HSE06 run on BN [F-43m], C on N's site next to C on N's site, charge -1, spin 1/2, about C2v symmetry, nucleus: B with 4 N at 1.55 to 1.57 Å, 3.05 Å from the atom with the most spin, mean of 4 alike (remark: in a test radical the isotropic part was over 25% off the all-electron value) finished: A(¹¹B) principal value (smallest in magnitude) = -0.01 MHz, intermediate-magnitude principal value of the ¹¹B hyperfine tensor = 0.72 MHz, ¹¹B hyperfine tensor eigenvalue of largest magnitude = 2.58 MHz, core-polarization contribution to the ¹¹B isotropic hyperfine coupling constant = -0.52 MHz
B3LYP-D4/C-PCM run on 2nd intermediate of H3PO4 with H3O⁺ cleaving the Si–N bond of Si(NHSiH3)F2–NHSiH3 (cluster model, silicon nitride) in aqueous solution, 3 further explicit waters, etchant at 1 mol/L, its parts already together, associative path; at this point: adduct finished: Si(central)–N(leaving) bond length = 1.963 Å, Si–O distance to the incoming group = 1.695 Å, angle between the newly formed bond and the leaving-group bond = 84 deg
LAK on r2SCAN geometries run on amorphous In-Ga-O with In:Ga = 1:2, O atom (bonded to 1 In and 2 Ga at 1.91 to 2.15 Å), pristine structure from quench run 5 (remark: such values missed their lab check; a learned potential made the glass) finished: ¹⁷O quadrupolar coupling constant C_Q = 3.24 MHz
r²SCAN run on amorphous Ga-Zn-O with Ga:Zn = 1:1, O atom (bonded to 2 Ga and 1 Zn; 3.36 Å from the defect) at an O vacancy (charge 0; the missing O was bonded to 1 Ga and 3 Zn; nearest metals Zn at 1.4 Å, Zn at 1.8 Å, Zn at 2.1 Å, Ga at 2.2 Å and Ga at 3.5 Å) (remark: not checked against measurements; a learned potential made the glass; with the core hole its sign may differ) finished: O 1s BE shift (initial state only) vs. mean O BE of the defect-free film = -0.09 eV, change in the atom's initial-state O 1s binding energy on introducing the defect = 0.28 eV
LAK on r2SCAN geometries run on amorphous In-Zn-O with In:Zn = 1:1, Zn atom (bonded to 5 O; 3.56 Å from the defect) at an O vacancy with one H 4.2 Å away (charge +1; as H on metal; the missing O was bonded to 3 In and 1 Zn; the metals nearest to the vacant site are In at 2.0 Å, In at 2.3 Å, In at 2.5 Å, Zn at 2.6 Å and Zn at 2.6 Å) (remark: such values missed their lab check; a learned potential made the glass; the sign means little, as η is near 1) finished: ⁶⁷Zn NMR quadrupolar coupling parameter C_Q = -11.0 MHz
RPBE//rev-vdW-DF2 run on the reaction NbBr5* → NbBr4* + Br* on Si-terminated NbSi2(10-12) precovered with 6.5 CH3 per nm², 1.53 nm² cell (remark: the surface itself rearranges; includes a transfer of charge that depends on the cell, and is probably overstated; it may split as it lands; the barrier may be far too high, as the path may not begin at the reactant's lowest pose; the layer rearranges into a higher form than its reference, and a lower one may exist; may include a further rebuilding of the surface; only an estimate, as no saddle converged) finished: Ea from the adsorbed reactant = 3.10 eV
LAK on r2SCAN geometries run on In2O3 (Ia-3) with Se on 4.17% of the O sites (1.9×10²¹ cm⁻³), periodic array of neutral dopants, at the undoped r2SCAN lattice, no spin-orbit coupling (remark: not checked against measurements) finished: calculated mean energy of the Se p level in the gap above the valence band edge = 0.53 eV, calculated lower bound of the Se p defect band in the gap, referenced to the VB edge = 0.13 eV, calculated top of the selenium p in-gap level with respect to the valence-band top = 0.77 eV, Se p gap-state occupancy = 100 %, fraction of the Se p level in the band gap residing on Se = 28 %
harmonic transition-state theory on optB88-vdW//rev-vdW-DF2 run on Al(N(CH3)2)Cl2(ad) dissociation to Al(N(CH3)2)Cl(ad) + Cl(ad) over Ni2Al3(10-11) (Al termination) (remark: the same calculation in rev-vdW-DF2 missed its lab check on barriers) finished: log₁₀ of the forward rate constant kf (s⁻¹) at 200 °C = 9.4, log₁₀ of the forward rate constant kf (s⁻¹) at 300 °C = 10.1, log₁₀ of the forward rate constant kf (s⁻¹) at 400 °C = 10.5, log10 of the site-normalized backward rate constant in s⁻¹ at unit coverages, 300 °C = 10.4, log10 of the reactive sticking probability at 300 °C = 0.0
rev-vdW-DF2 run on Si(110) covered with hydrogen except at the reacting site, band of the umbrella of CH3 bonded to Si (one mode per cell) at the reacting site after the step Ga(CH3)3(g) → Ga(CH3)2* + CH3* (at two bonded surface atoms (bare Si and bare Si)), slab model with a cell area of 1.3 nm² (remark: not checked against measurements; the product may have lower forms) finished: IR intensity per cell with the field normal to the surface = 4.0 km/mol
rev-vdW-DF2//r2SCAN+rVV10 run on GaN(0001) at θ(Cl) = 0.75 ML with respect to top-layer Ga, ligand transfer Cl* + Al(CH3)3 → CH3* + AlCl(CH3)2, which hands CH3 to a top Ga atom (originally bonded to 3 N and 2 Cl), in-plane supercell area: 1.05 nm2 (remark: not checked against measurements; the polar slab has an unscreened field) finished: adsorption energy of the unreacted molecule (negative = exothermic) = -0.38 eV, energy of the adsorbed product state with respect to the separated reactants = -0.79 eV
rev-vdW-DF2//r2SCAN+rVV10 run on initially clean monoclinic WO3(001) with 2.8 O per nm² each replaced by 2 Cl, reaction O(surface) + Cl2(g) → 2 Cl(surface) + 1/2 O2(g), in-plane supercell area: 1.08 nm2 (remark: not checked against measurements) finished: mean differential reaction energy over the range from zero to this coverage = 0.20 eV
optB88-vdW//rev-vdW-DF2 run on HCOOH(a) → COOH(a) + H(a) on the Rh(111) surface with a preadsorbed fluorine density of 9.9 atoms/nm², periodic surface cell of 1.01 square nanometres (remark: the same calculation in rev-vdW-DF2 missed its lab check on clean surfaces' barriers; the barrier may be too high, as the path starts above the reactants' lowest state; any barrier to entering the layer is left out) finished: transition-state energy relative to the gas-phase reactant = -0.32 eV
r²SCAN run on amorphous In-Zn oxide (In:Zn = 2:1), O atom (bonded to 2 In and 2 Zn; 2.62 Å from the defect) at interstitial H (charge -1; as H on metal; nearest metals Zn at 1.9 Å, In at 2.0 Å, Zn at 2.1 Å, Zn at 2.8 Å and In at 3.3 Å) (remark: such values missed their lab check; a learned potential made the glass; usually not the lowest form at this charge) finished: ¹⁷O quadrupolar coupling constant C_Q = 2.45 MHz, EFG asymmetry parameter η = 0.54
r2SCAN+rVV10 run on amorphous Si2N2O surface with 1.7 NH2/nm², 3.4 OH/nm² and 3.4 NH/nm², etch step (*N)(*O)2Si(NH2) + H2O(g) → (*N)(*O)Si(NH2)(OH) + *OH (H2O breaking the Si-O back bond), at the Si atom initially bonded to two O (1.63, 1.64 Å) and two N (1.71, 1.72 Å), 1.63 Å bond cleaved, 1.18 nm² surface cell (remark: its edge-sharing tetrahedra may be unusually reactive; one patch of a glass that a learned potential made; one site of one small amorphous model; the surface is metastable, as it has a lower form) finished: change in outward dipole moment per cell from the initial surface to the adsorbed products = 0.14 e Å
PBEsol on HSE06 geometries run on MgO, nearest-neighbor F_O–V_Mg pair, charge 0, spin 1/2, about C4v symmetry, nucleus: F with 5 Mg at 2.07 to 2.18 Å, part of the defect, 4.31 Å from the atom with the most spin (remark: HSE06, which gave the structure, may spread the hole too far; in a test radical the isotropic part was over 25% off the all-electron value) finished: Fermi contact hyperfine constant for ¹⁹F = 2.28 MHz, axial component b of the fluorine-19 hyperfine interaction (A∥ = a_iso + 2b) = 0.72 MHz
r2SCAN+rVV10 on rev-vdW-DF2 geometries run on bare AlN(10-10) surface, ordered monolayer of the thiol C10H5F17S (R-SH → RS* + H*, R = 1H,1H,2H,2H-perfluorodecyl, H* on a surface anion), grafting density 2.16 molecules/nm², 1 per simulation cell (remark: not checked against measurements) finished: monolayer formation energy per molecule from the uncoated substrate and the vapor (negative values favorable) = -4.22 eV
DD-RSH-CAM run on InAl3P4 [P-43m], Nb on In's site, an ordered alloy finished: Nb–P nearest-neighbour bond length for charge -1 = 2.47 Å, Nb displacement from the ideal lattice site, charge state -1 = 0.06 Å
PBEsol on r2SCAN geometries run on HfB2 [P6/mmm], Cr_Hf (remark: not checked against measurements; may not be converged with the cell's size) finished: Cr impurity formation energy, referenced to bulk Cr and bulk Hf = 3.42 eV
DD-RSH-CAM run on rutile TiO2, Fe_Ti (remark: this method missed its lab check on levels) finished: zero-phonon transition energy for hole capture by the q = -2 defect = 3.44 eV, structural relaxation energy after a defect of charge -2 captures a hole = 0.96 eV, avg. phonon energy (h⁺ capture at q = -2) = 80 meV, lower bound to the Huang-Rhys S factor for hole capture at a centre in charge state -2 = 12.0, classical barrier for nonradiative hole capture in charge state -2 = 1.62 eV, emission maximum assuming radiative hole capture by a center of charge -2 = 2.49 eV
rev-vdW-DF2//r2SCAN+rVV10 run on GaN(0001) surface with hydrogen adatoms, neutral S atom on N's site, θ_H = 0.75 ML, cell area 1.05 nm² (remark: r2SCAN+rVV10 missed its lab check; the polar slab has an unscreened field; the reference has a trapped carrier, so it depends on that one's depth) finished: segregation energy, 6th atomic layer → 2nd atomic layer (negative = favourable) = -1.35 eV, E(layer 4) − E(layer 6) = -0.45 eV
optB88-vdW//rev-vdW-DF2 run on MoO2F2 adsorbed on Mo(110) with a precoverage of 10.7 CO nm⁻², periodic surface cell of 1.12 square nanometres (remark: the same calculation in rev-vdW-DF2 missed its lab check on clean surfaces) finished: chemisorption or physisorption energy (negative if bound) = -2.21 eV
r2SCAN ΔSCF on r2SCAN+rVV10 geometries run on amorphous InGaZnO4 with 6.9 OH groups/nm², Zr atom (in C7H11NZr; bonded to N and 5 C, and to 3 O of the surface) of the adsorbed product of the step O-H* + O-Zr(C5H5)(NMe2)2* → (O)2Zr(C5H5)(NMe2)* + HNMe2 (earlier: ZrCp(NMe2)3 binds at O-H and loses NMe2 as HNMe2), adsorbate coverage of 0.86 per nm² (remark: its lab check passed, but had no case like this; one small patch, and a learned potential made the glass; the surface is metastable, as it has a lower form; its calibration, in a metal, may not carry over; the product may have lower forms; less sure for a transition metal in a compound) finished: Zr 3d5/2 BE (vs. E_vac of the adsorbate-free surface, one-point calibration to experiment) = 186.26 eV
PBEsol on HSE06 geometries run on monoclinic Ga2O3, nearest-neighbor C_O–Ge_Ga pair, charge 0, spin 1/2, on the Ga site with 4 O at a mean 1.84 Å and the O site with 3 Ga at a mean 1.87 Å, about C1 symmetry, nucleus: Ga with 1 C at 1.93 Å and 5 O at 1.97 to 2.20 Å, 1.93 Å from the atom with the most spin finished: ⁶⁹Ga quadrupole coupling constant = -50.0 MHz, Voronoi spin population of the atom = 0.004 electrons
r2SCAN + T-matrix and Boltzmann transport run on zinc-blende AlP [F-43m], Sn_P, defect conc. 1E20/cm3, q = +1, 2 unpaired e⁻, excl. free-carrier scattering (remark: this method missed its lab check on dopants that give free carriers; leaves out scattering by the defect's spin or reorientation; rough, as its electronic state depends on the k-points) finished: ⟨τph-def⁻¹⟩ at 1 THz (mass difference only) = 0.42 ns⁻¹, ⟨τph-def⁻¹⟩ at 1.5 THz (mass difference only) = 3.0 ns⁻¹, ⟨τph-def⁻¹⟩ at 2 THz (mass difference only) = 17 ns⁻¹, ⟨τph-def⁻¹⟩ at 3 THz (mass difference only) = 220 ns⁻¹, ⟨τph-def⁻¹⟩ at 4 THz (mass difference only) = 76 ns⁻¹, ⟨τph-def⁻¹⟩ at 6 THz (mass difference only) = 51 ns⁻¹